First-principles data

MgSSe2Zn2 (space group Imm2), Cl_Se (next to 4 Zn), 1 in 10 by PBEsol => substitution energy 1.21 eV
S3Se2Te3Zn8 (space group Pm), P_Se (site 2 of 2), 1 in 4 by r2SCAN => substitution energy 1.71 eV